First-principles data

Formula	Symmetry	System	Method	Remark	Result	experimental value
ZrAs<sub>2</sub>	Pnma	P<sub>As</sub> (7-fold site), 1 in 16	PBE	-	cell parameter a 6.832 Å; b-axis length 3.707 Å; cell parameter along the c axis 9.119 Å; average distance from the dopant site to its 7 nearest neighbors 2.849 Å; lattice volume change on a per-atom basis -0.729 %	-
TiNb<sub>2</sub>Al<sub>9</sub>(100) surface	C2/m	6.8 Å film	LDA	-	mean NN distance 2.636 Å; extent of the slab's atomic coordinates along the surface normal 4.887 Å; minimum nearest-neighbour distance 2.604 Å	-
La2O3	P6/mmm	N substituting for O, 1 in 18	PBE	-	total spin moment per cell 1 μB; maximum site-projected spin moment 0.700 μB	-
ScInN2	P-1	neutral Sc vacancy (site 1 of 2), 24-atom cell	PBEsol	doubtful: it relaxed to a cell whose proportions differ from the given one's by over 8%	total spin moment per cell 1.605 μB; maximum site-projected spin moment 0.148 μB	-
ordered NbAs<sub>0.5</sub>P<sub>0.5</sub>(010) surface	Pc	4.8 Å film	PBE	-	mean NN distance 2.531 Å; extent of the slab's atomic coordinates along the surface normal 4.089 Å; minimum nearest-neighbour distance 2.448 Å	-
PdCo<sub>2</sub>Si<sub>6</sub>(10-11) surface	P-3m1	12.4 Å film	LDA	-	mean NN distance 2.279 Å; extent of the slab's atomic coordinates along the surface normal 10.84 Å; minimum nearest-neighbour distance 2.211 Å	-
α-cristobalite GeO<sub>2</sub>(001) surface	P4<sub>1</sub>2<sub>1</sub>2	14.4 Å film	SCAN	-	ionisation energy 8.35 eV	-
CaAl<sub>2</sub>CGe	P3m1	V<sub>Al</sub><sup>0</sup> (4-fold site), 30-atom cell	PBEsol	-	DOS near E<sub>F</sub> (about ±0.4 eV) 0.178 states/eV per atom	-
ordered LaAl<sub>0.5</sub>Ga<sub>0.5</sub>O<sub>3</sub>	R-3	-	PBE	-	highest Γ-point phonon frequency of the simulation cell 698.5 1/cm; ΔE<sub>mix</sub> vs. R-3c LaAlO<sub>3</sub> and R-3c LaGaO<sub>3</sub> 4.082 meV atom⁻¹; VRH shear modulus G 78.10 GPa; isotropic Young's modulus in the Voigt–Reuss–Hill (VRH) scheme 203.3 GPa	-
MnZnS2	P3m1	(11-20) surface, 3.8 Å film	LDA	not the ground state	ionisation energy 5.33 eV	-
MgLa2TiO6	P21/c	(010) surface, 8.4 Å film	SevenNet-0 (machine-learned potential)	-	surface energy γ 0.97 J/m²	-
RuPdSi<sub>4</sub>	R-3m	-	PBE	doubtful	DOS near E<sub>F</sub> (about ±0.4 eV) 0.362 states/eV per atom	-
VMoN2	P-3m1	(10-10) surface, 9.6 Å film	SevenNet-l3i5 (machine-learned potential)	-	surface energy γ 1.67 J/m²	-
pyrite-type RhTe<sub>2</sub>	-	-	MACE-MPA-0 (machine-learned potential)	-	formation enthalpy -0.45 eV per atom	-
Cu<sub>8</sub>O<sub>3</sub>S	P-42m	V<sub>O</sub><sup>0</sup> (site 2 of 2), 24-atom cell	PBEsol	-	average outward displacement of the defect's nearest neighbors -0.297 Å; largest displacement of a host atom 0.353 Å	-
ordered Ba<sub>0.25</sub>Sr<sub>0.75</sub>S	Pm-3m	-	PET-OMAD-S (machine-learned potential)	-	VRH shear modulus G 29.65 GPa; isotropic Young's modulus in the Voigt–Reuss–Hill (VRH) scheme 74.10 GPa; highest Γ-point phonon frequency of the simulation cell 228.2 1/cm; ΔE<sub>mix</sub> vs. Fm-3m SrS and Fm-3m BaS 28.17 meV atom⁻¹; polycrystalline Poisson's ratio ν (Hill average) 0.250; longitudinal wave speed c<sub>L</sub> in a polycrystal 4.772 km/s	-
B1 InN(001) surface	-	11.6 Å film	PW91	doubtful: it includes the strain energy of another functional's geometry	surface energy γ 0.69 J/m²	-
CsCl-type NiAl	-	-	PBE	-	DOS near E<sub>F</sub> (about ±0.2 eV) 0.415 states/eV per atom; average Fermi velocity 6.978 10⁵ m/s	-
In6P5As	C222	Zn substituting for In (next to 1 As and 3 P), 1 in 12	r2SCAN	-	substitution energy 0.83 eV	-
PtPd5Si3	Amm2	-	PBE	-	DOS near E<sub>F</sub> (about ±0.2 eV) 0.209 states/eV per atom; VRH shear modulus G 53.02 GPa; isotropic Young's modulus in the Voigt–Reuss–Hill (VRH) scheme 145.0 GPa; polycrystalline Poisson's ratio ν (Hill average) 0.368; longitudinal wave speed c<sub>L</sub> in a polycrystal 4.959 km/s; isotropic aggregate V<sub>S</sub> 2.268 km/s	-
trigonal Te	-	-	PBE	-	theoretical band gap E<sub>g</sub> 0.18 eV	band gap 0.33 eV (0 K)
NiCrO<sub>4</sub>	Cmcm	Nb<sub>Cr</sub>, 25% Nb	PBEsol	-	theoretical gap between the highest occupied and lowest unoccupied levels 0.019 eV	-
ordered Ga<sub>0.5</sub>Al<sub>0.5</sub>P<sub>0.5</sub>As<sub>0.5</sub>	Pmm2	In<sub>Ga</sub>, 1 in 8	r2SCAN	-	cell parameter a 3.957 Å; b-axis length 3.954 Å; cell parameter along the c axis 5.587 Å; average distance from the dopant site to its 4 nearest neighbors 2.563 Å; lattice volume change on a per-atom basis 1.427 %	-
TiNbO<sub>4</sub>(010) surface	Cmmm	13.5 Å film	PBE	doubtful: it includes the strain energy of another functional's geometry	surface energy γ 0.44 J/m²	-
Cu	Fm-3m	(111) surface, 4.2 Å film	PBE	-	surface energy γ 1.26 J/m²	Cu (Fm-3m): mean surface energy 1.67 J/m² (near melting point)
L12 TaCo3	Pm-3m	(111) surface, 8.4 Å film	PET-MAD-S 1.6 (machine-learned potential)	-	surface energy γ 3.06 J/m²	-
Hf<sub>2</sub>TiC<sub>3</sub>(10-10) surface	P-3m1	8.3 Å film	r2SCAN	-	surface energy γ 4.15 J/m²	-
InAuNiSn	P3m1	-	r2SCAN	-	DOS near E<sub>F</sub> (about ±0.2 eV) 0.474 states/eV per atom; average Fermi velocity 8.035 10⁵ m/s	-
SrBaRhO<sub>4</sub>	I4mm	-	HSE06	doubtful	maximum site-projected spin moment 0.656 μB	-
ordered In<sub>0.5</sub>Al<sub>0.5</sub>GaO<sub>3</sub>	Cm	-	PBE+D3(BJ)	doubtful: it includes the strain energy of another functional's geometry	formation enthalpy -2.07 eV per atom	-
RbZnCl<sub>3</sub>	P6<sub>3</sub>/mmc	-	optB88-vdW	-	VRH shear modulus G 7.15 GPa; isotropic Young's modulus in the Voigt–Reuss–Hill (VRH) scheme 19.49 GPa; C<sub>11</sub> 43.73 GPa; C<sub>12</sub> 15.72 GPa; C<sub>13</sub> 9.34 GPa; C<sub>33</sub> 57.59 GPa	-
B1 LiCl	-	Se<sub>Cl</sub>, 1 in 27	PBE+D4	-	total spin moment per cell 1 μB; maximum site-projected spin moment 0.448 μB	-